First-principles data

orthorhombic TiCu3 (Pmmn, No. 59), -1.5% uniaxial strain along [100] by DFT (r2SCAN) => maximum first-shell Ti–neighbour separation r_max 2.711 angstrom, strain averaged over the two transverse directions 0.382 %
orthorhombic TiNiGe (Pnma, No. 62) by DFT (r2SCAN) => maximum first-shell Ti–neighbour separation r_max 2.984 angstrom